First-principles data

[r2SCAN] tetragonal Be2SeS (P-4m2): elastic constant (C11) = 182 GPa, elastic constant (C12) = 24.6 GPa, elastic constant (C13) = 57.5 GPa, elastic constant (C33) = 148 GPa, elastic constant (C44) = 78.1 GPa, elastic constant (C66) = 45.6 GPa